Computed values

* TiSi (#62), boron trapped by the silicon vacancy, B next to 2 Si and 7 Ti, including the vacancy's formation, B taken from α-rhombohedral B, removed Si referred to the pure element: r²SCAN (remark: not checked against measurements) energy of solution ΔE<sub>sol</sub> (ZPE not included) 0.53 eV
* interfacial Mn in the Ir(111)/Ti-TiN(111) coincidence interface (Ti-terminated TiN), one solute atom per 1.02 nm², matched at 16:13 surface cells, rotated by 13.9°, TiN strained by 0.8% and 0.8%: r²SCAN (remark: this method missed its lab check; an idealized interface, with no sites tried inside the TiN; the conductor would break within itself first) Rice-Wang strengthening energy per solute atom (positive = strengthening, negative = embrittling), solute remaining on the Ir surface -0.26 eV, W<sub>sep</sub>(segregated) − W<sub>sep</sub>(clean), solute on the Ir free surface -0.04 J m⁻²
* TiAl (#123), L10 structure, in tension along [001], other stresses relaxed: r²SCAN (remark: not checked against measurements; in r2SCAN an instability sets in before the peak) ε<sub>eng</sub> at peak tensile stress 37.5 %
* wurtzite CdS (#186), Al dopant on a Cd site (AlCd): r2SCAN+rVV10 Q<sub>Bader</sub>(Al), q = +1 2.36 e
* the reaction CH2C(O)CHCC(C)CC* → CHC(O)CHCC(C)CC* + H* on Ru(10-11): rev-vdW-DF2 (remark: not checked against measurements) ΔE<sub>r</sub> (each adsorbed species calculated separately) -0.10 eV
* dissociative electron capture by gaseous FeF(CO)<sub>2</sub> to give Fe(CO)<sub>2</sub> + F⁻: ωB97M-V//ωB97X-D3(BJ) (remark: not checked against measurements; the double hybrid and the other functionals disagree; a ground state's spin is unsure) thermodynamic threshold (T = 0 K) 1.76 eV
* InGaZnO<sub>4</sub> (amorphous, low density, 5.53 g/cm³), Ga atom (bonded to 4 O; 2.95 Å from the defect) at an O vacancy (charge 0; the missing O was bonded to 1 Ga and 2 Zn; nearest metals Ga at 1.4 Å, Zn at 1.8 Å, Ga at 2.9 Å, Zn at 3.1 Å and Ga at 3.8 Å): r²SCAN (remark: not checked against measurements; a learned potential made the glass; with the core hole its sign may differ) Ga 1s XPS binding energy shift (initial-state approximation) referenced to the mean of all Ga sites in the defect-free film -0.39 eV, ΔE<sub>B</sub>(Ga 1s, initial state) with respect to the same site in the defect-free cell -0.26 eV
* F⁻ attack on a Ge(OH)<sub>3</sub>-OGeH<sub>3</sub> cluster representing GeO<sub>2</sub> with Ge–O bond rupture in aqueous medium, 3 further explicit waters, etchant at 1 mol/L, associative path: ωB97M-V/SMD//B3LYP-D4 (remark: this method missed its lab check) ΔG(separated reactants → reactant complex) at 25 °C 21.4 kJ/mol, relative Gibbs energy of TS1 (Ge-F formation, 25 °C, separated reactants taken as zero) 30.2 kJ/mol, Gibbs free energy of the first intermediate (adduct) relative to the separated reactants at 25 °C 13.8 kJ/mol, G(TS2, 2 H transfers) − G(separated reactants) at 25 °C 73.2 kJ/mol, ΔG(IM2) relative to isolated reactants (adduct, T = 25 °C) 67.8 kJ/mol, free energy at 25 °C of the third activated complex (cleavage of the Ge-O bond) with the separated reactants taken as zero 69.2 kJ/mol
* the gas-phase dissociative electron attachment e⁻ + Hdmpd → (CH3)2CCHCCH2⁻ + CH3, parent molecule: 2,4-dimethyl-1,3-pentadiene: B2GP-PLYP-D3(BJ)//ωB97X-D3(BJ) (remark: not checked against measurements) thermodynamic threshold (T = 0 K) 3.10 eV
* freestanding corundum-type Al<sub>2</sub>O<sub>3</sub> (α phase, R-3c) nanosheet with (10-10) faces and a thickness of 8 cation layers, indexed on a 4.8 × 4.8 × 13.0 Å cell, 2×1 cell, bare, doped with 2 Mg for Al and 1 O vacancy per 123 Å² cell, dopants in the outermost cation layer: r2SCAN on r2SCAN+rVV10 geometries (remark: the same calculation in r2SCAN+rVV10 missed its lab check) segregation energy from the film's middle (negative if favorable) -0.563 eV per Mg
* an O vacancy with added N near the interface of amorphous Al2O3 on amorphous InGa3Zn2O8, 0.7 Å into the amorphous Al2O3 from interface 1: HISS (remark: one site in one model; a lower structure may be missing; includes a wider rearrangement of the stack; its depth differs with its charge; not checked against measurements) E<sub>bind</sub> of N (isolated-atom reference, positive = stable against loss of the atom), E<sub>F</sub> at the amorphous InGa<sub>3</sub>Zn<sub>2</sub>O<sub>8</sub> VBM 2.28 eV
* the aqueous half-reaction [VOCl2(H2O)3] + H⁺ + e⁻ ⇌ [VCl2(OH)(H2O)3]: r2SCAN-D4/SMD//B3LYP-D4 with no outer waters (remark: the same calculation in ωB97M-V/SMD missed its lab check; the method's mean absolute error on like measurements is 0.26 V) E⁰ vs. standard hydrogen electrode 0.01 V
* Ru(0001)/a-SiO<sub>2</sub>/Ru(0001) stack with 1.1 extra O atoms per nm², model's only Si atom bonded to three O and one Ru in the amorphous SiO2 in a stack: PBEsol on r2SCAN geometries (remark: atoms' shifts narrowly missed their lab check; one small model of the interface; the shift's zero is unsure by a few tenths of an eV; the frozen core made Si's shifts 12% too large in test molecules) initial-state Si 2p binding-energy shift (relative to the mean line 3 to 5.5 Å from the metal in the amorphous SiO2) -0.03 eV
* gaseous Mo(NtBu)2H⁻, triplet, anion of: bis(tert-butylimido)hydridomolybdenum: B2GP-PLYP-D3(BJ)//ωB97X-D3(BJ) (remark: the singlet is spin-contaminated, so the true gap may differ much; a ground state's spin is unsure) ΔE<sub>elec</sub>(singlet − triplet) 0.08 eV
* HN(CH3)2 adsorbed on Si-terminated ZrSi2(021) (axes c < a < b): rev-vdW-DF2 (remark: this method missed its lab check) E<sub>ad</sub> (negative = bound) -1.06 eV, E<sub>form</sub> (ref. CH<sub>4</sub>(g), NH<sub>3</sub>(g), H<sub>2</sub>(g)) 0.83 eV
* the gas-phase dissociation WOCl4(AsH3) → WOCl4 + AsH3: B2GP-PLYP-D3(BJ)//ωB97X-D3(BJ) (remark: not checked against measurements) bond strength (BDE, 0 K) 0.52 eV
* aqueous conversion of [Ba(C2H3O2)(H2O)7]⁺ (dodecahedral, singlet, ligand bound by 1 carboxyl O) to [Ba(C2H3O2)(H2O)8]⁺ (capped square antiprismatic, singlet, ligand bound by 1 carboxyl O), balanced by liquid water; ligand, in any protonation state: acetate: ωB97M-V/SMD//B3LYP-D4 with 12 explicit outer waters and a learned potential's vibrations (remark: not checked against measurements; unsure by about 10 kJ/mol) ΔG°(25 °C) 4.0 kJ/mol
* CH<sub>4</sub> adsorbed on the (0001) face of β-Si<sub>3</sub>N<sub>4</sub> carrying 6.0 × 10¹⁴ cm⁻² NH<sub>2</sub> and 6.0 × 10¹⁴ cm⁻² NH, coverage 0.67 per nm², intact: RPA@PBEsol//r2SCAN+rVV10 (remark: not checked against measurements) energy of adsorption, negative when adsorption is favorable -0.08 eV
* CoCp2 adsorbed on Ir(111), with a quarter layer of O in fcc hollows (2×2), coverage 0.98 per nm², intact: vdW-DF2 (remark: not checked against measurements) energy of adsorption, negative when adsorption is favorable -1.39 eV
* heavily tungsten-doped SnO<sub>2</sub> (P42/mnm) with 2.08% tin-site substitution (5.7×10²⁰ cm⁻³), periodic array of neutral dopants, at the undoped r2SCAN lattice: r²SCAN (remark: the same calculation in HSE06 missed its lab check) relative change in optical effective mass due to spin-orbit coupling for the undoped host with rigid bands at the same electron density 0.0 %
* In-Ga-Zn oxide (amorphous, 10:1:1 metal atomic ratio), metal atom (of those within 4 Å) whose 1s level changes most at an O vacancy (charge +2): r2SCAN ΔSCF (remark: not checked against measurements; a learned potential made the glass; some sites aren't minima in HSE06; some sites include a lasting rearrangement of the glass) In 3d binding energy shift scatter (1σ, 16 sites where the selected atom is In) 0.25 eV
* ZnO (space group P63mc) doped with 1.2×10²¹ cm⁻³ Nb (2.78% of the Zn sublattice), periodic array of neutral dopants, at the undoped r2SCAN lattice, site symmetry m, no spin-orbit coupling: TASK on r2SCAN geometries (remark: not checked against measurements; another form is close in energy, and other methods may prefer it) electron Fermi energy (E<sub>F</sub> − E<sub>c</sub>) from the unperturbed host band structure at the same carrier concentration 1.139 eV, density of states at the Fermi energy for a rigid-band model of the pristine host with equal electron density 2e+21 per eV per cm³
* oxygen vacancy in W(110)/amorphous Al<sub>2</sub>O<sub>3</sub>/W(110) capacitor stack, 1.4 Å from the electrode's outer plane at interface 1, at a site bonded to 1 Al + 3 W, 8.8×10¹³ per cm²: LAK (remark: one site in one model; unstable Bader basins) Bader electrons gained by the electrode from the defect 0.99
* amorphous-phase HfO<sub>2</sub>, θ(F) = 6.7 nm⁻², reaction Hf* + F* + Sn(acac)2(g) → Hf(acac)* + SnF(acac)(g) at a top Hf atom (originally bonded to 5 F and 1 O), 1.19 nm² cell: HSE06-D3(BJ)//r2SCAN+rVV10 (remark: not checked against measurements; a state may be metastable; one patch of a glass that a learned potential made; the surface is metastable, as it has a lower form) ligand uptake energy (negative = exothermic) -0.71 eV
* gaseous [NiCl2]2: ωB97M-V//PBE0-D3(BJ) (remark: spin-contaminated; a ground state's spin is unsure) ground-state spin multiplicity (2S+1) 1
* In-Ga-Zn oxide (amorphous, 2:2:1 metal atomic ratio), Zn atom (bonded to 4 O; 3.69 Å from the defect) at interstitial H (charge -1; as a hydroxyl; nearest metals In at 2.6 Å, In at 2.6 Å, In at 2.8 Å, Zn at 3.1 Å and In at 3.2 Å): r²SCAN (remark: not checked against measurements; a learned potential made the glass; metals trap two of the electrons, and in HSE06 such forms are almost never as stable as charge +1; includes a lasting rearrangement of the glass; without the cell's charged background, about 0.2 eV higher per unit of positive charge; with the core hole its sign may differ) Zn 1s XPS binding energy shift (initial-state approximation) referenced to the mean of all Zn sites in the defect-free film -0.11 eV, ΔE<sub>B</sub>(Zn 1s, initial state) with respect to the same site in the defect-free cell -0.01 eV
* the second transition state in the aqueous oxidation of the Si-Si bond of SiHF-Si on an edge of a ten-atom cage cut from silicon and capped with H, as on a (100) face (a cluster model of silicon) by peracetic acid, 3 further explicit waters, etchant at 1 mol/L, multistep oxidation; at this point: Si-O forms, Si-Si breaks, O-O breaks and 2 H transfers: ωB97M-V/SMD//B3LYP-D4 (remark: a structure keeps a stray imaginary mode) Si-Si Wiberg bond order (bond to the leaving group) 0.72, q<sub>IAO</sub>(central Si) 0.90 e, leaving-silicon IAO charge 0.03 e
* zinc-blende SiGe (#216), Cu dopant on a Si site (CuSi), an ordered alloy, charge 0, spin 1/2, about Cs symmetry, nucleus: Ge with 1 Cu at 2.39 Å and 3 Si at 2.39 to 2.40 Å, with the most spin: r2SCAN on HSE06 geometries (remark: not the lowest state that a search found; not HSE06's ground state; probably depends on the cell's size; a mean over unlike nuclei or directions; sensitive to the k-mesh; rough, as it's sensitive to the k-mesh; the isotropic part lacks core polarization) ⁷³Ge Fermi contact hyperfine interaction -50.8 MHz, ⁷³Ge axial hyperfine parameter b (defined by A∥ = a + 2b) -10.6 MHz
* Ta3 cluster on Co(0001), lowest form found, unreacted with the surface: RPBE (remark: the same calculation in r2SCAN+rVV10 missed its lab check) energy gain per atom on clustering of isolated adatoms (positive if clustering is favorable) 0.22 eV, detachment energy of one atom to an isolated adatom 0.65 eV, E<sub>form</sub> per atom (vs. bulk metal) 1.25 eV, E<sub>b</sub>/n relative to isolated gas-phase atoms (positive = bound) 6.23 eV
* cubic Y<sub>2</sub>O<sub>3</sub> (#206), Ge dopant on an Y site (GeY), charge -1, on the Y site with 6 O at 2.28 Å, atom: O with 3 Y at 2.15 to 2.26 Å, 2.9 Å from the defect: HSE06 ΔSCF on r2SCAN geometries (remark: such values missed their lab check) ΔBE(O 1s) vs. defect-free bulk -1.09 eV
* hydroxylated rutile SnO2(110), with 4.7 terminal OH and 4.7 bridging OH per nm², after replacing 2.3 OH per nm² by Cl, reaction OH(surface) + HCl(g) → Cl(surface) + H2O(g), 1.29 nm² cell: RPBE//r2SCAN+rVV10 (remark: not checked against measurements; sensitive to the slab's thickness) avg. reaction energy, zero to current coverage -0.26 eV, mean differential reaction energy over the coverage step from 0.8 per nm² to this coverage -0.24 eV
* outward diffusion of O at the Al(111) surface, 2.0 O atoms/nm², from its most stable site up to 2.15 Å deep to that on the surface: r2SCAN+rVV10 on rescaled rev-vdW-DF2 geometries zero-point-exclusive overall barrier height 1.23 eV